Simulation summary

compound & symmetry & method & lowest zone-center optical phonon frequency (negative if imaginary) [cm^-1] \\
\hline
Cs2PbSn2Te4 & C2/m & DFT-PBEsol & 33.91 \\
Zn3CdSe3Te & P3m1 & Stillinger-Weber (force field) & 44.61 \\
CuY2La & P4/mmm & DFT-PBEsol & 77.24 \\
CuMgAs & P3m1 & MACE-MPA-0 (machine-learned potential) & 56.09 \\